Calculations on FeMnBi$_{2}$O$_{6}$ (R3) with SevenNet-l3i5 (machine-learned potential) yield a mean atomic volume of 13.0 A^3/atom.